Calculated properties

| compound | space group | case | method | remark | result |
|---|---|---|---|---|---|
| hydroxylated m-ZrO₂(001), bridging OH 7.5 nm⁻² | - | etch step *Zr + *OH + HI(g) → *Zr-I + H2O(g) (HI turning OH into H2O), 1.07 nm² surface cell | HSE06-D3(BJ)//r²SCAN+rVV10 | not checked against measurements | binding energy of the reactant to the surface (negative if bound) -0.56 eV; reaction energy from separated reactants to separated products -0.12 eV; reaction energy ΔEr (free reactants to adsorbed products, desorption excluded) -1.23 eV; E_des of the gaseous product 1.11 eV |
| Σ5 (210)[001] symmetric tilt grain boundary in L12 Al3Sc | - | elongated perpendicular to the interface at 0 K, in-plane lattice constrained, 56-site bicrystal, least width 4.1 Å, interfaces separated by 13 Å, 450 eV cutoff | DFT-PBEsol | not checked against measurements; usually a few % past an instability | highest normal stress reached in ideal tensile deformation 12.9 GPa |
| bare β-Si₃N₄ (101̄0) surface | - | surface Si atom (bonded to 3 N, and to Cl of the adsorbate; 0.5 Å above the adsorbate-free surface's top heavy atom; one of 2 alike) beside reacted AlCl3 (split into AlCl (on N) and 2 × Cl (on Si)), adsorption density 0.76 nm⁻² | HSE06 ΔSCF on r²SCAN+rVV10 geometries | its lab check passed, but had no case like this; other products may be lower | Si 2p3/2 binding energy (referenced to the vacuum level of the adsorbate-free surface, calibrated to one measured line) 108.28 eV; XPS chemical shift of Si 2p3/2 from the substrate component 0.84 eV |
| Re | P6₃/mmc | vacancy-mediated migration of Be, substituting for Re, as a complex with a vacant Re site | DFT-r2SCAN | - | beryllium Bader net charge in the minimum-energy state 1.37 e; m_Be, lowest-energy state 0 μB; ground-state relaxation volume -8.5 Å^3; shortest Be-Re distance in the lowest-energy state 2.67 Å |
| amorphous ternary oxide containing indium and gallium in a mole ratio of 2 to 1 | - | O atom (bonded to 3 In; 3.48 Å from the defect) at an O vacancy holding one H (charge -1; as H on metal; the missing O was bonded to 2 In and 1 Ga; nearest metals Ga at 1.9 Å, In at 2.2 Å, In at 2.3 Å, In at 3.0 Å and In at 3.6 Å) | DFT-r2SCAN | not checked against measurements; a learned potential made the glass; it may ionize in a larger cell; metals trap two of the electrons, and in HSE06 such forms are almost never as stable as charge +1; includes a lasting rearrangement of the glass; without the cell's charged background, about 0.2 eV higher per unit of positive charge; with the core hole its sign may differ | O 1s binding energy shift without final-state effects, relative to the O average in the defect-free film -0.31 eV; O 1s binding energy shift without final-state effects, relative to the same atom in the absence of the defect 0.03 eV |
| HSi(NMe2)3 on the clean Ta(110) surface | - | molecularly adsorbed at 0.81 per nm² | r²SCAN+rVV10 | this method missed its lab check; partly dissociated, with a bond stretched by over 18%; at best metastable, as a reacted form is lower in r2SCAN+rVV10 | electronic adsorption energy ΔE_ads, exothermic negative -2.16 eV |
| protonolysis reaction Al(CH₃)₃(g) + CH₃SH(g) → Al(CH₃S)(CH₃)₂(g) + CH₄(g) | - | - | ωB97X-D3(BJ) | - | reacting Al-C bond length in reactant 1 1.96 Å; Al–C Mayer bond order in the first reactant (reacting bond) 1.05; q(Al) (Hirshfeld, reactant 1) 0.59 e; bond distance d(H–S) (reactant 2, reacting bond) 1.34 Å; H–S Mayer bond order in the second reactant (reacting bond) 0.98 |
| hexagonal La₂O₃ | P3̄m1 | nearest-neighbor V_O–Y_La pair, charge +1, spin 1/2, on the O site with 6 La at a mean 2.73 Å, about Cs symmetry, nucleus: O with 1 Y at 2.26 Å and 3 La at 2.37 to 2.50 Å, 3.65 Å from the atom with the most spin, mean of 2 alike | DFT-HSE06 | - | ¹⁷O isotropic hyperfine coupling constant -5.68 MHz; anisotropic part b of the ¹⁷O hyperfine interaction (A∥ = a_iso + 2b) -1.64 MHz; quadrupolar coupling constant χ of oxygen-17 -0.81 MHz; EFG asymmetry parameter η 0.26; site spin magnetisation (Voronoi-cell integration) 0.045 electrons; local s-channel spin population (PAW-sphere projection) 0.001 electrons |
| O vacancy with added H near the SiO₂/GaN(11̄00) interface | - | depth in a-SiO₂ = 0.7 Å, relative to interface 1 | HISS | one site in one model; not checked against measurements | energy of reaction for passivation, with the atomic chemical potential fixed by H₂ molecules and EF at the centre of the GaN band gap (negative if energy is released) -0.93 eV |
| CH2NH adsorbed on Al-terminated Ni2Al3(10-11) | - | - | rev-vdW-DF2 | this method missed its lab check on binding energies | adsorption Gibbs free energy ΔG_ads(T, p) at T = 200 °C and p = 10 Pa, harmonic approximation -1.28 eV; adsorption Gibbs free energy ΔG_ads(T, p) at T = 300 °C and p = 10 Pa, harmonic approximation -1.01 eV; adsorption Gibbs free energy ΔG_ads(T, p) at T = 400 °C and p = 10 Pa, harmonic approximation -0.74 eV |
| an O vacancy near the interface of amorphous SiO2 on rutile SnO2(101) | - | 1.9 Å into the rutile SnO2 from interface 1, total charge 0, reaction: the O vacancy + H2 → 2 H on its cations | HISS | one path at one site in one model; the H2 is bound to the site; not checked against measurements | Ea,fwd 0.13 eV; reverse reaction barrier 1.73 eV; reaction energy ΔEr (EFS − EIS) -1.60 eV |
| (101̄0) facet of LaCl₃ | - | reaction La(PF3)* + PF3(g) → La(PF3)2* at a top La atom (originally bonded to 8 Cl), 1.96 nm² surface cell | ωB97M-V//r²SCAN+rVV10 | not checked against measurements; a state may be metastable | ligand uptake energy (negative = exothermic) 0.77 eV |
| ferroelectric Pca2_1 Hf₀.₅Zr₀.₅O₂(001) film sandwiched between W(110) electrodes under short-circuit conditions | - | 8 cation planes thick, ordered alloy, bcc W strained to fit the film, abrupt single-domain model, polarization counted from cubic fluorite, with Sr in place of all the outermost cations and 1 O removed for each outermost cation at its top interface, at the bottom electrode | r²SCAN+rVV10 | this method missed its lab check; includes any change in the interface's bonding | n-type SBH difference between polarization states (away from minus toward the electrode) -0.18 eV; λ_eff of the electrode/film interface -0.012 Å |
| zinc-blende InSb | - | Pt_In defect | DFT-HSE06 | an unsure finite-size correction; spin-orbit coupling matters here, and is left out; less sure for a partly filled d or f shell; a charge may not be stable; this method missed its lab check | (+1/0) charge transition level above the VBM 0.13 eV; (+1/0) charge transition level below the CBM 0.23 eV |
| zinc-blende GaSb | F4̄3m | Alᵢ defect, 1E20 defects/cc, defect charge +1, free-carrier scattering off | PBEsol (partly with r²SCAN force constants) + T-matrix and Boltzmann transport | the same calculation in r2SCAN missed its lab check on dopants that give free carriers; the defect's scattering is probably a little low; from a small supercell, whose images affect the defect strongly; the host's gap nearly or wholly closes in this functional | average phonon-defect scattering rate at 0.5 THz 0.077 ns⁻¹; average phonon-defect scattering rate at 1 THz 3.3 ns⁻¹; average phonon-defect scattering rate at 1.5 THz 40 ns⁻¹; average phonon-defect scattering rate at 2 THz 57 ns⁻¹; average phonon-defect scattering rate at 3 THz 120 ns⁻¹ |
| α-cristobalite SiO₂(101) with a single-silanol density of 4.9 nm⁻² | - | band of the O-H stretch of weakly hydrogen-bonded OH bonded to Si (one mode per cell) at the reacting site after the step Ga-O-H* + HfCl4 → Ga-O-HfCl3* + HCl (earlier: GaMe3 binds at O-H and loses Me as CH4, then H2O replaces the grafted group's Me with OH, releasing CH4 (twice)), cell area 1.6 nm² | r²SCAN+rVV10 | such values missed their lab check in r2SCAN+rVV10; the product may have lower forms; rough for a hydrogen-bonded group | band position with Morse anharmonic correction 3549 cm⁻¹ |
| GaP (F-43m) with Cd on 3.12% of the Ga sites (7.7×10²⁰ cm⁻³) | - | periodic array of neutral dopants, at the undoped r2SCAN lattice, no spin-orbit coupling | LAK on r²SCAN geometries | not checked against measurements | ΔE on doping of the lowest split VBM level -0.627 eV; spectral weight carried by the lowest component of the split valence band maximum 9 %; energy shift upon doping of the second-lowest component of the split valence band maximum 0.136 eV; VBM spectral weight (second split component from the bottom) 90 % |
| solid Re(C9H18N)O3 (C9H18N has SMILES CC1(C)CCCC(C)(C)[N-]1) | - | molecular crystal, space group Pnma, Z = 4 | PBE0-D4//rev-vdW-DF2 | the same calculation in rev-vdW-DF2 missed its lab check on differences between like compounds | sublimation energy at 0 K without ZPE 101.4 kJ/mol; ΔH_sub(298 K) 97.0 kJ/mol; D4 dispersion contribution to the static sublimation energy 100.0 kJ/mol |
| an SnS-type monolayer of PbTe | - | relaxed from a polar start | HSE06 on r²SCAN+rVV10 geometries | not checked against measurements; it has no polar well | theoretical bandgap 1.68 eV |
| diamond cubic Si | Fd-3m | Pt on Si's site next to interstitial O, net spin 1 μB at charge +1 and 0 μB at charge 0 | DFT-r2SCAN | one charge would lose its carrier to a band; such energies were too low in their lab check | photon energy of vertical emission on electron capture at charge +1, if radiative 0.69 eV; vertical optical transition energy for hole ionization at q = +1 0.08 eV |
| Sn-substituted Pca2₁ Hf₀.₅Zr₀.₅O₂, 6.25% of cation sites | - | lattice-matched to the polar phase's (001) plane under -2% biaxial strain, own minimum-energy orientation, cation disorder from a single Hf₁₅Zr₁₅Sn₂O₆₄ SQS | r²SCAN+rVV10 | - | cell volume normalized per cation site 33.51 Å^3; mean of the two in-plane normal stresses (positive in tension) -0.4 GPa |
| Si-N bond scission by aqueous NH₃ in Si(NH₂)₃-NH₂ (a model cluster for Si3N4) | - | 3 additional explicit water molecules, 1 M etchant, associative mechanism | ωB97M-V/C-PCM//B3LYP-D4 | this method missed its lab check | relative Gibbs energy of the pre-reactive complex (25 °C, separated reactants as zero) 26.9 kJ/mol; G_rel of the 1st TS (forming Si–N bond, 25 °C, zero at separated reactants) 66.6 kJ/mol; ΔG of the first intermediate (adduct) vs. separated reactants at 25 °C 68.0 kJ/mol; ΔG of TS2 vs. separated reactants (H transfer, 25 °C) 86.4 kJ/mol; free energy of intermediate 2 (an adduct) with respect to the isolated reactants at 25 °C 76.3 kJ/mol; relative Gibbs energy of the third transition state (hydrogen transfer, 25 °C, separated reactants = 0) 87.5 kJ/mol |
| AlN(0001), with three F for every four top Al atoms | - | N atom (bonded to 3 H, and to Al of the surface; donating 3 H bonds to F) of intact adsorbed NH3, coverage 1.00 per nm² | r²SCAN on r²SCAN+rVV10 geometries | the slab has an unscreened polarization field; a bond of the surface opens | ground-state partial charge on N from Bader analysis -1.49 e; atoms-in-molecules (AIM) charge on N with the core vacancy present and its charge counted -1.43 e; number of electrons gained by the adsorbate on core-hole formation from Bader analysis, which overestimates the charge transfer 0.17 |
| gaseous Te(OEt)2 | - | name: diethoxotellurium | G0W0@ωB97X-D3(BJ)//ωB97X-D3(BJ) | not checked against measurements | EB of occupied level 8 (numbered from the HOMO, degenerate levels grouped) 15.2 eV; EB of occupied level 9 (numbered from the HOMO, degenerate levels grouped) 15.9 eV; EB of occupied level 10 (numbered from the HOMO, degenerate levels grouped) 15.9 eV; EB of occupied level 11 (numbered from the HOMO, degenerate levels grouped) 16.5 eV; EB of occupied level 12 (numbered from the HOMO, degenerate levels grouped) 19.1 eV; EB of occupied level 13 (numbered from the HOMO, degenerate levels grouped) 20.2 eV |